With r2SCAN, we obtain for SbFeO₂F₂ (space group C2/c) a maximum atom-resolved spin moment of 4.075 Bohr magnetons. With HSE06, we obtain for WV₆O₁₂ (space group R3̄) a maximum atom-resolved spin moment of 1.646 Bohr magnetons. Calculations on K2CrOF5 (space group Cmcm) with r2SCAN+rVV10 yield a maximum atom-resolved spin moment of 0.939 Bohr magnetons. Calculations on sodium manganese pyrophosphate (Na₂MnP₂O₇) (space group P1̄) with r2SCAN+rVV10 yield a maximum atom-resolved spin moment of 4.426 Bohr magnetons. With HSE03, we obtain for ZrVS₂Se₂ (space group P3̄m1) a maximum atom-resolved spin moment of 1.364 Bohr magnetons. With LDA, we obtain for GaMn₄Ge₃ (space group R3) (remark: doubtful: the pseudopotential, basis or grid may have caused an error) a maximum atom-resolved spin moment of 2.214 Bohr magnetons. Calculations on VTeI (space group P21/m) with HSEsol (remark: doubtful: the run may have ended in a false, metastable or unconverged electronic or spin state) yield a maximum atom-resolved spin moment of 2.205 Bohr magnetons. Calculations on the V_N (q = 0) defect (next to 1 B) in Ga₂BN₃ (space group Imm2) (30-atom cell) with r2SCAN yield a maximum atom-resolved spin moment of 0.222 Bohr magnetons. With r2SCAN, we obtain for Nb substituting for Cr in CrAuSe4 (space group P2/m) (1 in 4) a maximum atom-resolved spin moment of 3.014 Bohr magnetons. Calculations on hexagonal Gd2O3 (space group P-3m1) with PBEsol+U yield a maximum atom-resolved spin moment of 6.848 Bohr magnetons. With MS-B86bl, we obtain for H₂CuSe₂O₆ (space group P2₁/c) (remark: not the ground state) a maximum atom-resolved spin moment of 0.681 Bohr magnetons. Calculations on the (112̄0) face of VZnLa₂O₆ (space group R3̄) (5.6 Å film) with HSE12 (remark: doubtful: the result may have an error that comes from the set-up or the analysis) yield a maximum atom-resolved spin moment of 0.784 Bohr magnetons. With HSE06, we obtain for the (110) face of CuGd₃O₆ (space group P1̄) (5.9 Å film) a maximum atom-resolved spin moment of 6.914 Bohr magnetons. Calculations on BiGdO₃ (space group Cm) with r2SCAN yield a maximum atom-resolved spin moment of 6.749 Bohr magnetons. Calculations on the Pd_Sb defect (site 2 of 3) in SbTe (space group P3̄m1) (1 in 24) with rVV10 yield a maximum atom-resolved spin moment of 0.314 Bohr magnetons. Calculations on ZrNb2MoS8 (space group Imm2) with MS-B86bl (remark: doubtful: a missing or small moment may come from starting with too little spin, or none) yield a maximum atom-resolved spin moment of 0.001 Bohr magnetons.